When an O atom (bonded to 1 Ga and 3 Zn; 3.14 Å from the defect) at an O vacancy holding one H (charge +1; as H on metal; the missing O was bonded to 1 Ga and 3 Zn; nearest metals Ga at 1.9 Å, Zn at 2.0 Å, Zn at 2.5 Å, Zn at 2.6 Å and Zn at 3.5 Å) in a-GaZnO (Ga:Zn = 1:2) is calculated with r2SCAN (remark: not checked against measurements; a learned potential made the glass; without the cell's charged background, about 0.2 eV higher per unit of positive charge; with the core hole its sign may differ), the initial-state O 1s binding-energy shift (relative to its element's mean in the defect-free film) is 0.00 eV and the initial-state O 1s binding-energy shift (relative to the same atom without the defect) is -0.09 eV.
We ran r2SCAN+rVV10 on Ag(100) + 3.0 O/nm² (adsorbed on the bare surface) (1.33 nm² supercell) (remark: this method missed its lab check on level shifts) and found that its work function is 4.94 eV and its change in work function from the unmodified surface is 0.67 eV.
When the phosphorus interstitial in beta-MoSi2 is calculated with HSE06, the distance from the P atom to its nearest neighbour, Si (charge +1) is 2.03 Å.
We ran r2SCAN+rVV10 with HSE06 band edges on bismuth incorporated on the germanium sublattice in orthorhombic GeSe (under the most favourable growth conditions for the dopant, Δμ_Bi = -0.42 eV and Δμ_Ge = 0 eV relative to the elemental phases) (remark: not checked against measurements) and found that its formation energy with Fermi level at valence band top (charge +1) is -0.09 eV, its formation energy with Fermi level at valence band top (charge -1) is 2.24 eV, its formation energy with Fermi level at valence band top (charge -3) is 5.58 eV and its formation energy with Fermi level in mid gap is 0.59 eV.
We ran HSE06 on the sodium interstitial in antiferroelectric PbZrO3 and found that its distance from the Na atom to its nearest neighbour, O (charge +1) is 2.16 Å.
When the chromium interstitial in cubic Dy2O3 is calculated with r2SCAN (remark: this charge state isn't settled), the distance from the Cr atom to its nearest neighbour, O (charge 0) is 1.95 Å.
When substitutional Cd on the Si site at the 90° Shockley partial dislocation in Si [Fd-3m, #227] (Burgers vector 1/6⟨112⟩, line along ⟨110⟩, glide plane (111), core structure: glide set, with the single-period reconstruction, one defect per 15.4 Å of line) is calculated with r2SCAN (remark: not checked against measurements), the transition level above the bulk valence band (+1/0, in the bulk) is 0.07 eV, the transition level above the bulk valence band (0/-1, in the bulk) is 0.30 eV and the transition level above the bulk valence band (-1/-2, in the bulk) is 0.63 eV.
We ran r2SCAN+rVV10 with HSE06 band edges on chlorine incorporated on the arsenic sublattice in Al2SbAs [P-4m2, #115] (alloy with an ordered atomic arrangement) (remark: spin-orbit coupling matters here, and is left out) and found that its transition level above valence band (+2/0) is 0.73 eV and its transition level below conduction band (+2/0) is 0.60 eV.
We ran RPBE at r2SCAN's lattice on aluminum incorporated on the zinc sublattice neighboring sodium incorporated on the zinc sublattice in B4 ZnO (charge 0, C1 symmetry, local vibrational mode: the 3rd highest of 7) (remark: its lab check passed, but had no case like this) and found that its harmonic wavenumber is 680 cm-1.
When a single Cu adatom on I-covered Pt(111) (θ_I = 0.25 ML) is calculated with PBEsol (remark: the added element's arrangement is assumed), the distance to the nearest Pt atom (at the easiest hop's saddle) is 2.49 Å, the height above the clean surface's outermost atom (at the easiest hop's saddle) is -0.24 Å, the Bader charge (at the easiest hop's saddle) is 0.35 e and the magnitude of its Hirshfeld spin moment (at the easiest hop's saddle) is 0.00 μB.
We ran ωB97M-V//ωB97X-D3(BJ) on gaseous Ti(MeCp)H3 (name: trihydrido(methylcyclopentadienyl)titanium) (remark: not checked against measurements) and found that its vertical ionization energy is 9.33 eV, its adiabatic ionization energy (the cation is rearranged) is 7.59 eV, its vertical electron affinity is 0.73 eV, its adiabatic electron affinity is 1.21 eV and its anion vertical detachment energy is 1.48 eV.
We ran r2SCAN on an O atom (bonded to 3 In; 2.41 Å from the defect) at interstitial H (charge -1; as a hydroxyl; nearest metals In at 2.6 Å, In at 3.0 Å, In at 3.0 Å, In at 3.3 Å and In at 3.3 Å) in a-InZnO (In:Zn = 5:1) (remark: such values missed their lab check; a learned potential made the glass; the structure isn't a minimum in HSE06; it may ionize in a larger cell; metals trap two of the electrons, and in HSE06 such forms are almost never as stable as charge +1; includes a lasting rearrangement of the glass) and found that its quadrupole coupling C_Q of ¹⁷O is 3.73 MHz and its field-gradient asymmetry η is 0.55.